* IrS2 (Pnma): vdW-DF-cx enthalpy of formation -0.48 eV atom⁻¹ [experiment: formation enthalpy -33 kcal/mol (298 K)]